Task: estimate the r2SCAN+rVV10 result for a C atom (bonded to H, O and 2 C) of intact adsorbed iPrOH on fluorinated m-HfO2(001) with 7.6 bridging F/nm² (0.95 nm⁻² coverage) (remark: one of several forms of this termination; the surface is metastable, as it has a lower form).
Answer: d(C–H) 1.09 angstrom, d(C–O) 1.47 angstrom, carbon–carbon bond length 1.51 angstrom and Δz above the uppermost heavy atom of the adsorbate-free surface 1.9 angstrom